{"compound": "elementary step SiH2F2* + * → SiHF2* + H* on tetragonal MoSi2(112) with Si termination", "method": "rev-vdW-DF2", "remark": "the barrier may be too low, as DFT didn't follow the whole path", "Si–H distance in the transition state, breaking bond [angstrom]": 1.70, "imaginary frequency of the transition state (magnitude, rigid slab) [cm-1]": 67, "total net Bader charge of the adsorbed species in the TS geometry [e]": -0.36, "zero-point vibrational energy correction to the forward reaction barrier [eV]": -0.04}
{"compound": "GaMe3 adsorbed on Si(100)-(2×1), with one NH2 and one H on each dimer, and every NH2 on the same side of the row", "system": "coverage 0.85 per nm², intact", "method": "r²SCAN+rVV10", "length of the shortest adsorbate-to-surface Ga-N bond [angstrom]": 2.15, "maximum change in Ga–C bond length upon adsorption [angstrom]": 0.034}
{"compound": "substitutional Cu on the Co sublattice at the Σ5 (310)/[001] STGB in fluorite CoSi2", "system": "solute coverage of one atom per 0.89 nm²", "method": "r2SCAN meta-GGA", "remark": "not checked against measurements", "energy change on moving the solute from a substitutional site in bulk CoSi2 to the most stable segregation site [eV]": -0.77}
{"compound": "amorphous Si3N4 with 4.3 NH2 and 4.3 NH per nm²", "system": "reaction N-H* + MoO2Br2 → N-MoOBr2(OH)*, 1.16 nm² cell, gas at 10 Pa", "method": "transition-state theory on HSE06-D3(BJ)//r²SCAN+rVV10", "remark": "r2SCAN+rVV10 missed its lab check on sticking probabilities; a lower path may exist; its edge-sharing tetrahedra may be unusually reactive; one patch of a glass that a learned potential made; the product can fall back, so it assumes a further step that takes 1 s; the product is barely a minimum; the slab has a lower form; with estimated vibrations", "log10 of net reaction events per site per second at 150 °C, disregarding competing reactions": -6.4, "log10 of net reaction events per site per second at 250 °C, disregarding competing reactions": -5.1, "log10 of net reaction events per site per second at 350 °C, disregarding competing reactions": -4.7, "log10 of net reaction events per site per second at 450 °C, disregarding competing reactions": -5.8}
{"compound": "free pair of neutral ruthenium and tin atoms", "system": "lowest-lying state found, classical elastic scattering, repulsive part of the interaction, vs. relative kinetic energy", "method": "scalar-relativistic PBE0", "remark": "not checked against measurements", "transport cross section at 100 eV [Å²]": 5.28, "transport cross section at 300 eV [Å²]": 3.39, "transport cross section at 1000 eV [Å²]": 1.89, "transport cross section at 3000 eV [Å²]": 1.04}
{"compound": "monoclinic hafnium oxide", "space_group": "P21/c, no. 14", "system": "(Sn_Hf–F_i) defect complex, charge -1, atom: Sn with 7 O at 2.01 to 2.43 Å, part of the defect", "method": "HSE06 ΔSCF on r²SCAN geometries", "remark": "such values missed their lab check, which had only other elements", "Sn 3d core-level shift with respect to Sn_Hf in the 0 charge state [eV]": -0.30}
{"compound": "O-enriched TiN(001)/monoclinic ZrO2(010)/TiN(001) heterostructure (O excess of 5.5 nm⁻²)", "system": "added Al atom (bonded to 6 O at 1.82 to 2.08 Å; 2.0 Å into the monoclinic ZrO2(010) from the electrode's outer plane) at Al on N's site (2.0 Å into the monoclinic ZrO2(010) from the electrode's outer plane) in a stack", "method": "r2SCAN meta-GGA", "remark": "one small model of the interface; includes a wider rearrangement of the stack; atoms move off their sites", "topological (Bader) charge of Al in the ground state [e]": 2.59, "number of screening electrons drawn onto the core-hole atom in states within roughly 1 eV of the Fermi energy": 0.01}
{"compound": "InGaZnO4 in the amorphous phase", "system": "O atom (bonded to 1 In and 3 Zn; 3.61 Å from the defect) at an O vacancy holding one H (charge -1; as H on metal; the missing O was bonded to 2 Ga and 1 Zn; nearest metals Ga at 1.6 Å, Zn at 1.6 Å, Ga at 1.9 Å, Zn at 3.6 Å and Ga at 3.8 Å)", "method": "r2SCAN meta-GGA", "remark": "such values missed their lab check; a learned potential made the glass; metals trap two of the electrons, and in HSE06 such forms are almost never as stable as charge +1; includes a lasting rearrangement of the glass", "C_Q (e²qQ/h) of ¹⁷O [MHz]": 0.83, "EFG tensor asymmetry": 0.19}
{"compound": "bond scission in a free BCl(PH3) molecule to form BCl and PH3", "method": "CCSD(T)//ωB97X-D3(BJ)", "remark": "not checked against measurements; a ground state's spin is unsure; the neutral has a lower form", "BDE at 0 K [eV]": 0.00}
{"compound": "Si_Ti in Al3Ti(110) (Al-terminated, site depth 4.0 Å)", "system": "Si shifts off the site during geometry optimization", "method": "r²SCAN+rVV10 on rescaled rev-vdW-DF2 geometries", "remark": "the same calculation in rev-vdW-DF2 missed its lab check on pure metals", "E_f(Si_Ti) with respect to solid Si and Ti [eV]": 2.36}
{"compound": "gaseous Se(iPr)", "system": "name: isopropylselenium", "method": "ωB97M-V//ωB97X-D3(BJ)", "remark": "not checked against measurements", "vertical ionisation energy (VIE) [eV]": 8.59, "first adiabatic ionization energy [eV]": 8.53, "EA_vert [eV]": 1.75, "adiabatic EA [eV]": 1.81, "vertical detachment energy of the anion [eV]": 1.83}
{"compound": "free pair of neutral niobium and tungsten atoms", "system": "interaction energy as a fraction of the bare internuclear repulsion, lowest state identified", "method": "scalar-relativistic r²SCAN", "remark": "not checked against measurements; lacks spin-orbit coupling, which matters here", "screening function χ at an internuclear separation of 1.1 Å": 0.00322, "screening function χ at an internuclear separation of 1.2 Å": 0.00207, "screening function χ at an internuclear separation of 1.3 Å": 0.00129, "screening function χ at an internuclear separation of 1.4 Å": 0.000748, "screening function χ at an internuclear separation of 1.5 Å": 0.000386, "screening function χ at an internuclear separation of 1.6 Å": 0.000151}
{"compound": "first intermediate in the aqueous cleavage of the Ti-O bond of Ti(OH)3-OSi(OH)3 (a cluster model of a silicate of Ti) by F⁻", "system": "3 further explicit waters, etchant at 1 mol/L, a path on which the metal first binds the new group; at this point: with the bond whole and a new group other than water on the metal", "method": "B3LYP-D4/C-PCM", "Ti–O distance to the leaving group [angstrom]": 1.856, "new Ti–F bond length [angstrom]": 1.843, "∠(new ligand–central atom–leaving group) [degrees]": 109}
{"compound": "bare Mo(110)", "system": "isopropoxodimethylaluminium adsorbed, 1.12 nm² cell", "method": "RPBE//r²SCAN+rVV10", "remark": "not checked against measurements", "E_ads of the molecule (negative = bound) [eV]": -0.82}
{"compound": "Cs", "space_group": "Fm-3m", "system": "r2SCAN structure", "method": "LAK + Boltzmann transport with a constant mean free path", "remark": "the same calculation in r2SCAN missed its lab check", "1/(e·abs(mean R_H)) at 295 K [×10²² cm⁻³]": 0.825, "carrier Hall mobility normalised to a mean free path of 1 nm at 295 K [cm²/(V s)]": 2.39}
{"compound": "the aqueous cleavage of the Ge-H bond of GeH(GeH3)2-H (a cluster model of germanium) by HO2⁻ (keeping its O-O bond)", "system": "3 further explicit waters, etchant at 1 mol/L, direct path with no adduct", "method": "ωB97M-V/C-PCM//B3LYP-D4", "remark": "this method missed its lab check", "ΔG_RC relative to isolated reactants (T = 25 °C) [kJ mol⁻¹]": 27.6, "activation free energy ΔG‡ for Ge–H scission with Ge–O bond formation and H transfer at 25 °C (referenced to infinitely separated reactants) [kJ mol⁻¹]": 124.7, "product-complex free energy at 25 °C, referenced to the free reactants [kJ mol⁻¹]": 27.9}